Calculated properties

According to PBE+D3(BJ), trigonal TaSbI in P3m1 (fixed TaAsI cell) has an average DOS within approximately ±0.2 eV of the Fermi level of 0.628 states/eV per atom and an average Fermi velocity of 4.814 10⁵ m/s.
According to PBEsol, tetragonal Mg6AuCu in P4/mmm has an average DOS within approximately ±0.2 eV of the Fermi level of 0.342 states/eV per atom.
At the PBE level, hexagonal Mn2SeTe in P-6m2 ((0001) in-plane biaxial strain of +0.8%) (remark: doubtful) shows an average DOS within approximately ±0.2 eV of the Fermi level of 0.079 states/eV per atom.
According to r²SCAN, tetragonal VMnAs in P4/nmm (remark: doubtful: it relaxed to a cell whose proportions differ from the given one's by over 8%) has an average DOS within approximately ±0.2 eV of the Fermi level of 0.830 states/eV per atom.
According to PBEsol, Ti4HCl in P2/m has an average DOS within approximately ±0.2 eV of the Fermi level of 0.952 states/eV per atom.
At the r²SCAN level, TiS in F-43m shows an average DOS within approximately ±0.2 eV of the Fermi level of 1.291 states/eV per atom, an average Fermi velocity of 2.466 10⁵ m/s, a spin polarization near the Fermi level of 61.59 % and a highest spin magnetic moment among all atomic sites of 0.979 Bohr magnetons.
According to PBE, tetragonal iron monoselenide in P4/nmm ((001) in-plane biaxial strain of -1.5%) (remark: doubtful) has an average DOS within approximately ±0.2 eV of the Fermi level of 0.785 states/eV per atom and an average Fermi velocity of 2.466 10⁵ m/s.
According to PBEsol, rhombohedral Hf2CP in R-3m has an average DOS within approximately ±0.2 eV of the Fermi level of 0.296 states/eV per atom and an average Fermi velocity of 7.064 10⁵ m/s.
According to WC, rhombohedral GaBAs2 in R3m (fixed GaBP2 cell) (remark: doubtful) has an average DOS within approximately ±0.2 eV of the Fermi level of 0.050 states/eV per atom.
At the rSCAN level, BaZrPt4 in F-43m (remark: doubtful) shows an average DOS within approximately ±0.2 eV of the Fermi level of 0.389 states/eV per atom.
At the PBE level, trigonal RuAl2 in P-3m1 shows an average DOS within approximately ±0.2 eV of the Fermi level of 0.616 states/eV per atom and an average Fermi velocity of 5.004 10⁵ m/s.
According to rSCAN, orthorhombic CsGaOSe in Pmm2 has an average DOS within approximately ±0.2 eV of the Fermi level of 0.147 states/eV per atom.
According to rev-vdW-DF2, orthorhombic NbIr in Pmma has an average DOS within approximately ±0.2 eV of the Fermi level of 0.968 states/eV per atom and an average Fermi velocity of 4.245 10⁵ m/s.
At the PBE level, hexagonal close-packed osmium (-1% axial strain in the [11-20] direction) shows an average DOS within approximately ±0.2 eV of the Fermi level of 0.574 states/eV per atom and an average Fermi velocity of 7.997 10⁵ m/s.
According to RPBE, cubic manganese aluminum in Pm-3m has an average DOS within approximately ±0.2 eV of the Fermi level of 0.980 states/eV per atom, an average Fermi velocity of 2.612 10⁵ m/s, a spin polarization near the Fermi level of -80.25 % and a highest spin magnetic moment among all atomic sites of 1.914 Bohr magnetons. When MnAl (τ, P4/mmm) is measured, the ordered moment is 1.94 μB (for Mn).
According to LDA, cubic zirconium disulphide in Fm-3m (remark: doubtful) has an average DOS within approximately ±0.2 eV of the Fermi level of 0.234 states/eV per atom.
At the r²SCAN level, monoclinic IrPt3Si4 in Pm ((010) in-plane biaxial strain of -1.2%) shows an average DOS within approximately ±0.2 eV of the Fermi level of 0.211 states/eV per atom, an E_strain of 3.699 meV atom⁻¹ and an average in-plane normal stress (+ tensile, − compressive) of -3.454 GPa.
At the PW91 level, tetragonal W7Ta in P-4m2 (remark: doubtful) shows an average DOS within approximately ±0.2 eV of the Fermi level of 0.443 states/eV per atom.
At the r2SCAN+rVV10 level, HfTi3Si4 in Pm shows an average DOS within approximately ±0.2 eV of the Fermi level of 0.268 states/eV per atom.
At the PBE+D3(BJ) level, Ti2ZrS5Se in P3m1 (remark: doubtful) shows an average DOS within approximately ±0.2 eV of the Fermi level of 0.127 states/eV per atom.
At the LAK level, tetragonal Zr5Te4 in I4/m shows an average DOS within approximately ±0.2 eV of the Fermi level of 0.567 states/eV per atom.
At the PBEsol level, orthorhombic Ru7Rh in Amm2 (under +3.6% shear between [001] and [100]) shows an average DOS within approximately ±0.2 eV of the Fermi level of 0.827 states/eV per atom, an E_strain of 10.57 meV atom⁻¹ and a shearing stress (τ) of 7.153 GPa.
According to PBEsol, cubic Sr2MgIrO6 in Fm-3m (remark: not the ground state) has an average DOS within approximately ±0.2 eV of the Fermi level of 0.577 states/eV per atom, a spin polarization near the Fermi level of 0.88 % and a highest spin magnetic moment among all atomic sites of 0.726 Bohr magnetons.
According to PBEsol, B2 HfCo in Pm-3m (remark: not the ground state; doubtful) has an average DOS within approximately ±0.2 eV of the Fermi level of 1.002 states/eV per atom, a highest spin magnetic moment among all atomic sites of 0.718 Bohr magnetons, an orientationally averaged unscreened plasma frequency of 5.627 eV and a ρ × λ (directional average) of 6.835 10⁻¹⁶ Ω m².